First-principles data

Within DFT-r2SCAN, NbCr₃ (#71) is found to have a formation energy of 0.3 eV/atom. CdMg₂OTe₂ (#21) was studied in DFT-r2SCAN, where its formation energy equals -1.0 eV/atom.